Calculated properties

F_O in amorphous In-Ga-Zn-O (In:Ga:Zn = 1:4:1), EF = EC, relative to ½F₂ and ½O₂, O site with neighbors Zn (1.96 Å), Zn (1.98 Å), Ga (2.02 Å) and In (2.17 Å) in the pristine host by DD-PBE0 (remark: a learned potential made the glass; not checked against measurements; one site in one model) -> formation energy of the defect in the +1 charge state -0.07 eV, formation energy of the defect in the -1 charge state -0.50 eV
SiClN(CH3)2 adsorbed on Si-terminated C49-TiSi2(021) (axes a < c < b) by optB88-vdW//rev-vdW-DF2 (remark: the same calculation in rev-vdW-DF2 missed its lab check) -> formation energy with respect to gaseous CH₄, NH₃, SiH₄, HCl and H₂ -0.47 eV
SiBr adsorbate on the Si termination of TiSi(210) (axis convention b < c < a) by RPBE//rev-vdW-DF2 (remark: the same calculation in rev-vdW-DF2 missed its lab check; some starts fell apart, so it may be short-lived) -> formation energy (gas-phase references: SiH₄, HBr, H₂) -0.62 eV
cyclo[C(CH3)(SiH2)CHCHCHCH] adsorbed on Sc/Si-terminated ScSi(010) (axes c < a < b) by rev-vdW-DF2 (remark: this method missed its lab check; the program warned about an electronic state) -> formation energy (gas-phase references: CH₄, SiH₄, H₂) 4.76 eV
SiHI(ads) on CoSi₂(110) with Co/Si termination by rev-vdW-DF2 (remark: this method missed its lab check) -> formation energy (gas-phase references: SiH₄, HI, H₂) -1.69 eV
F on O's site in amorphous Ga2O3, at an O site originally bonded to Ga at 1.83 Å, Ga at 1.91 Å, Ga at 1.92 Å, Fermi level at the conduction band minimum, against ½F2 and ½O2 by HSE (remark: a learned potential made the glass; not checked against measurements; one site in one model) -> formation energy of the defect in the +1 charge state 0.75 eV
interstitial Cl in amorphous In-Ga-Zn oxide (In:Ga:Zn = 3:1:1), at a site where it rests at charge -1 as a chloride ion, with Cl bonded to In at 2.56 Å, Zn at 2.85 Å, In at 2.93 Å, Fermi level at the conduction band minimum, against ½Cl2 by HISS (remark: a learned potential made the glass; not checked against measurements; one site in one model; includes a lasting rearrangement of the glass) -> formation energy of the defect in the -1 charge state -0.96 eV
F_O defect in amorphous InGaZnO₄ with a low mass density of 5.24 g cm⁻³, O site, pre-defect bonds 1.80/1.87 Å to Ga and 1.95 Å to Zn, EF = EC, vs. ½F₂ and ½O₂ by DD-PBE0 (remark: a learned potential made the glass; not checked against measurements; one site in one model) -> formation energy of the defect in the +1 charge state -0.08 eV
Cl-for-O substitution in amorphous In-Ga oxide with 2 In to every 1 Ga, O site initially coordinated by four In (2.16, 2.17, 2.25, 2.30 Å), Fermi level at the CBM, chemical potentials from ½Cl₂ and ½O₂ by r²SCAN (remark: a learned potential made the glass; not checked against measurements; one site in one model; may include the glass's own relaxation; in a larger cell the conduction band may take its electrons) -> formation energy of the defect in the -1 charge state 4.41 eV
adsorbed AlH(hfac) on ruthenium (0001), hfac: hexafluoroacetylacetonate by rev-vdW-DF2 (remark: this method missed its lab check) -> energy of formation from Al(s), H₂O(g), CH₄(g), HF(g) and H₂(g) 5.37 eV
CH₃CCH₃* on Al-terminated Al₃Ti(110) by optB88-vdW//rev-vdW-DF2 (remark: the same calculation in rev-vdW-DF2 missed its lab check) -> energy of formation from CH₄(g) and H₂(g) 2.26 eV
CH₃CC(ads) on NiSi(111) with Ni/Si termination by optB88-vdW//rev-vdW-DF2 (remark: the same calculation in rev-vdW-DF2 missed its lab check) -> energy of formation from CH₄(g) and H₂(g) 3.45 eV
CH2C(C)O adsorbed on Mo(321) by RPBE//rev-vdW-DF2 (remark: the same calculation in rev-vdW-DF2 missed its lab check) -> formation energy (gas-phase references: CH₄, H₂O, H₂) 3.12 eV
NH₂(ads) on RhAl(110) with Al/Rh termination by r2SCAN+rVV10//rev-vdW-DF2 (remark: the same calculation in rev-vdW-DF2 missed its lab check) -> energy of formation from NH₃(g) and H₂(g) -0.58 eV
Cl_O in amorphous In-Ga-Zn-O (In:Ga:Zn = 3:2:1), O site, pre-defect bonds 1.86/1.95 Å to Ga and 2.15 Å to In, EF = EC, vs. ½Cl₂ and ½O₂ by r²SCAN (remark: a learned potential made the glass; not checked against measurements; one site in one model; in a larger cell the conduction band may take its electrons; includes a lasting rearrangement of the glass) -> formation energy of the defect in the -1 charge state 3.61 eV
adsorbed CH₂CCHC on Ir(111) with preadsorbed O at 3.9 atoms/nm², slab area 1.03 × 10⁻¹⁴ cm² per cell by r2SCAN+rVV10//rev-vdW-DF2 (remark: the same calculation in rev-vdW-DF2 missed its lab check on clean surfaces) -> energy of formation from CH₄(g) and H₂(g) 4.38 eV, change in E_ads with respect to the pristine surface (positive = less strongly bound) 0.56 eV